Formula & Case & Method & Remark & Result \\
\hline
antipolar Pbca Hf$_{0.5}$Zr$_{0.5}$O$_2$ (100) slab in vacuum (6 cation layers) & planes indexed in a 10.0 × 5.2 × 5.1 Å lattice, alternating hafnium and zirconium planes, NH replacing oxygen at 1 site(s) per 27 Å² on each face & HSE06 on r2SCAN+rVV10 geometries & not checked against measurements; sensitive to the arrangement of H & absolute difference in E$_{vac}$ between the top and bottom surfaces 0.00 eV; IP − IP_bare (each from the bulk valence band edge and averaged over both faces) -0.85 eV \\
freestanding (100)-oriented brookite (Pbca) TiO$_2$ film 6 cation layers thick & indexing cell 9.2 Å × 5.4 Å × 5.1 Å, HCl uptake of 1 per 28 Å² per side & r2SCAN+rVV10 & not checked against measurements; sensitive to the arrangement of H & absolute difference in E$_{vac}$ between the top and bottom surfaces 0.01 eV; IP − IP_bare (each from the bulk valence band edge and averaged over both faces) 0.47 eV \\
free-standing (001) slab of tetragonal (P42/nmc) HfO$_2$ with 6 cation layers & indexing cell 3.6 Å × 3.6 Å × 5.2 Å, H$_2$O uptake of 2 per 25 Å² per side & r2SCAN on r2SCAN+rVV10 geometries & not checked against measurements; the film left that phase as it relaxed, and what it became depends on the search; sensitive to the arrangement of H & absolute difference in E$_{vac}$ between the top and bottom surfaces 0.82 eV \\
m-ZrO$_2$ ($\bar{1}$11) slab in vacuum (P21/c, 6 cation layers) & H$_2$O uptake: 2 per 44 Å² per face & r2SCAN+rVV10 & not checked against measurements; sensitive to the arrangement of H & absolute difference in E$_{vac}$ between the top and bottom surfaces 0.00 eV; IP − IP_bare (each from the bulk valence band edge and averaged over both faces) -0.54 eV \\